[DFT (PBE)] ScZn2CuSe4 (I-42m), -3% biaxial strain in the (001) plane: energy relative to the unstrained cell = 8.353 meV/atom
[MACE-MPA-0 (machine-learned potential)] CoMnP (Pnma), -2.25% biaxial strain in the (001) plane: energy relative to the unstrained cell = 10.19 meV/atom, mean in-plane stress, positive in tension = -6.592 GPa
[HSE06@PBE] Bi2Ga2Al2Se9 (Pbam): computed smallest direct gap = 1.325 eV
[PET-OMat-S (machine-learned potential)] SnSb2Se2Te2 (R-3m), +1.6% biaxial strain in the (0001) plane: energy relative to the unstrained cell = 2.010 meV/atom, mean in-plane stress, positive in tension = 0.555 GPa
[MACE-MPA-0 (machine-learned potential)] WSTe (P-6m2) (remark: doubtful: it includes the strain energy of another functional's geometry): formation energy = -0.4 eV per atom
[PET-OMat-S (machine-learned potential)] NiSi2 (Fm-3m): shear modulus (Hill average) = 39.30 GPa, Young's modulus (Hill average) = 107.9 GPa, elastic constant C11 = 178.3 GPa, elastic constant C12 = 122.8 GPa, elastic constant C44 = 49.60 GPa
[DFT (PBE)] ScSi2NbO8 (I-4m2): hole mass (harmonic mean over directions) = 2.568 m_e, shear modulus (Hill average) = 100.5 GPa, Young's modulus (Hill average) = 259.6 GPa, elastic constant C11 = 371.6 GPa, elastic constant C12 = 67.62 GPa
[DFT (PBE)] AlInP2 (P-4m2), -1% biaxial strain in the (001) plane: lattice constant a = 4.003 Å, lattice constant c = 5.790 Å, density = 3.646 g/cm³, mean distance to the nearest neighbour = 2.434 Å, shortest distance from P to its first shell of neighbours = 2.395 Å, longest distance from P to its first shell of neighbours = 2.550 Å
[DFT (PBEsol)] RuNiCo2 (P4/mmm): lowest optical phonon at the zone centre (negative if imaginary) = 171.1 cm⁻¹
[PBE+D3(BJ)] SnHfS4 (P-3m1): volume = 22 Å³ per atom
[r2SCAN+D3(BJ)] GeI2, two-dimensional crystal: electron affinity = 3.6 eV
[EAM (force field)] PtNiCu2 (C2/m), at 4.5 GPa: lowest optical phonon at the zone centre (negative if imaginary) = 103.3 cm⁻¹